First-principles data

rhombohedral lanthanum aluminium oxide (space group R-3c), substitutional Sr impurity at the La site adjacent to a substitutional Mg impurity at the Al site; HSE06 (remark: the host may rearrange around Mg_Al–Sr_La(+2); the host may rearrange around Mg_Al–Sr_La(+1); a level of Mg_Al–Sr_La may be missing); (+1/+2) defect level above the top of the valence band 0.12 eV; (+1/+2) defect level below the bottom of the conduction band 5.34 eV
CuNb3O8 (space group P2_1/c), substitutional Mg impurity at the Cu site; HSE06 (remark: further charges may be stable); (0/+1) defect level above the top of the valence band 1.37 eV; (0/+1) defect level below the bottom of the conduction band 0.41 eV
Ba2Ge (space group Pnma), Ge self-interstitial; DD-RSH-CAM; (0/+1) defect level above the top of the valence band 0.11 eV; (0/+1) defect level below the bottom of the conduction band 0.08 eV
alpha-BaZn2As2 (space group Pnma), H in an interstitial position; HSE06; (-1/+1) defect level above the top of the valence band 0.28 eV; (-1/+1) defect level below the bottom of the conduction band 0.50 eV
aluminium nitride (space group Fm-3m), Al self-interstitial; r2SCAN with HSE06 band edges (remark: further charges may be stable); (-2/-1) defect level above the top of the valence band 5.94 eV; (-2/-1) defect level below the bottom of the conduction band 0.11 eV
elemental silicon, W in an interstitial position; DD-RSH-CAM; (0/+1) defect level above the top of the valence band 0.40 eV; (0/+1) defect level below the bottom of the conduction band 0.69 eV [experiment: Si (Fd-3m): defect level above the valence band 0.4 eV (for W, donor, probably interstitial), defect level above the valence band 0.4 eV (for W, donor, interstitial W, DLTS)]
InGa2N3 (space group Cmc2_1), N self-interstitial; r2SCAN with HSE06 band edges (remark: further charges may be stable); (+2/+3) defect level above the top of the valence band 0.11 eV; (+1/+2) defect level above the top of the valence band 0.48 eV
cuspidine (Ca4Si2O7F2), Si vacancy defect, site 4e at 0.23 0.19 0.63; HSE06; (+2/+3) defect level above the top of the valence band 0.19 eV
YSc2N3 (space group P-3m1), N vacancy defect, site 1b at 0 0 0.5; HSE06; (+2/+3) defect level above the top of the valence band 0.10 eV; (+2/+3) defect level below the bottom of the conduction band 0.81 eV
Ba3V2O8 (space group R-3m), V vacancy; r2SCAN with HSE06 band edges; (+1/+2) defect level above the top of the valence band 2.14 eV; (+1/+2) defect level below the bottom of the conduction band 3.25 eV; (0/+1) defect level above the top of the valence band 3.04 eV; (0/+1) defect level below the bottom of the conduction band 2.34 eV; (-1/0) defect level above the top of the valence band 3.12 eV; (-1/0) defect level below the bottom of the conduction band 2.26 eV
ordered GeSe0.5S0.5 (space group Pmc2_1), substitutional Ga impurity at the Ge site, site 2b at 0.5 0.36 0.25; HSE06; (0/+1) defect level above the top of the valence band 0.53 eV; (0/+1) defect level below the bottom of the conduction band 1.02 eV; (-1/0) defect level above the top of the valence band 0.55 eV; (-1/0) defect level below the bottom of the conduction band 1.00 eV
zircon-type yttrium vanadate, vanadium self-interstitial; DD-RSH-CAM (remark: further charges may be stable); (+3/+4) defect level above the top of the valence band 1.41 eV; (+1/+3) defect level above the top of the valence band 3.11 eV